First-principles data

CaLaAlHfO6 in Pc, monoclinic, (100) surface plane by r²SCAN => surface energy γ 1.5 J m⁻²